DFT results

Cd5OS4 (space group No. 119), P-for-S substitution (site 2 of 2), substituted fraction x = 1/12 by SOGGA (remark: doubtful: it includes the strain energy of another functional's geometry) -> substitution energy E_sub 2.5 eV
LaCuPdSb2 (space group Cmme), Si substituting for Sb (4-fold site), 1 in 12 by HSE06 -> substitution energy E_sub 0.3 eV
LaYRu2Zn (space group Cm), Ti substituting for Y, 1 in 6 by GGA-PBEsol -> substitution energy E_sub 0.8 eV
BaScCuSe3 (space group No. 11), Br-for-Se substitution (next to 1 Cu and 2 Sc), substituted fraction x = 1/12 by MACE-MPA-0 (machine-learned potential) -> substitution energy E_sub 0.3 eV
cubic Laves phase NbCr2, Au-for-Nb substitution, substituted fraction x = 1/8 by r2SCAN+rVV10 -> substitution energy E_sub 0.7 eV
TaNbCo5Ni (space group P4/mmm), Fe substituting for Co (next to 8 Co and 4 Nb), 1 in 20 by r2SCAN+rVV10 (remark: doubtful: it includes the strain energy of another functional's geometry) -> substitution energy E_sub -0.8 eV
RuNi4Al5 (space group No. 123), Pb-for-Al substitution (site 3 of 3), substituted fraction x = 1/20 by r²SCAN -> substitution energy E_sub 3.1 eV
K3Ta2PbO9 (space group No. 164), Y-for-K substitution (site 1 of 2), substituted fraction x = 1/6 by GGA-PBEsol -> substitution energy E_sub -7.0 eV
AgGa2Se4 (space group No. 111), Cu-for-Ag substitution, substituted fraction x = 1/4 by optB88-vdW (remark: doubtful: it includes the strain energy of another functional's geometry) -> substitution energy E_sub -0.3 eV
Zr4NbNi5Sn5 (space group No. 160), Al-for-Sn substitution (site 5 of 5), substituted fraction x = 1/15 by HSE06 -> substitution energy E_sub 0.3 eV
Cd3HgSe4 (space group Pmn21), Bi substituting for Se (site 1 of 3), 1 in 16 by optPBE-vdW (remark: doubtful: it includes the strain energy of another functional's geometry) -> substitution energy E_sub 2.2 eV
Hf3TaMn4 (space group No. 123), Bi-for-Ta substitution, substituted fraction x = 1/4 by r2SCAN+rVV10 (remark: doubtful) -> substitution energy E_sub 1.5 eV
Ag2GeSSe2 (space group No. 36), In-for-Ge substitution, substituted fraction x = 1/6 by PET-MAD-S 1.6 (machine-learned potential) -> substitution energy E_sub -0.6 eV
RbAgHgSe2 (space group No. 12), Cd-for-Ag substitution, substituted fraction x = 1/6 by rMS-RPBEl (remark: doubtful: it includes the strain energy of another functional's geometry) -> substitution energy E_sub -0.2 eV
CaRuPtSi2 (space group No. 119), Ge-for-Si substitution, substituted fraction x = 1/10 by rMS-RPBEl (remark: doubtful: it includes the strain energy of another functional's geometry) -> substitution energy E_sub 0.3 eV
W2Fe3Al2 (space group No. 160), Co-for-Fe substitution (site 3 of 3), substituted fraction x = 1/12 by optB86b-vdW (remark: doubtful: it includes the strain energy of another functional's geometry) -> substitution energy E_sub 0.2 eV
SnGe11 (space group No. 1), Al-for-Ge substitution (site 9 of 11), substituted fraction x = 1/33 by r²SCAN -> substitution energy E_sub 0.1 eV
Ba2Ti2Fe2As4O (space group No. 69), S-for-As substitution (next to 4 Ti), substituted fraction x = 1/12 by N12 (remark: doubtful: it includes the strain energy of another functional's geometry) -> substitution energy E_sub -1.0 eV
Ti2MnIr2NiAl2 (space group P-4m2), Ru substituting for Ir (site 1 of 2), 1 in 8 by HSE06 -> substitution energy E_sub 0.8 eV
chalcopyrite cadmium germanium arsenide, Ga-for-Cd substitution, substituted fraction x = 1/8 by PET-OMAD-S (machine-learned potential) -> substitution energy E_sub -0.1 eV
Pd2In3 (space group No. 164), Sn-for-Pd substitution, substituted fraction x = 1/12 by r2SCAN+rVV10 (remark: doubtful) -> substitution energy E_sub 2.3 eV
HfMo3Se2Te6 (space group No. 156), As-for-Te substitution (site 5 of 6), substituted fraction x = 1/24 by rev-vdW-DF2 (remark: doubtful: it includes the strain energy of another functional's geometry) -> substitution energy E_sub 0.7 eV
WC-type molybdenum monocarbide, Ge-for-Mo substitution, substituted fraction x = 1/18 by LDA (remark: doubtful: it includes the strain energy of another functional's geometry) -> substitution energy E_sub 5.2 eV
CoPt2Ni (space group No. 8), Cu-for-Ni substitution (site 3 of 3), substituted fraction x = 1/12 by r²SCAN -> substitution energy E_sub -0.1 eV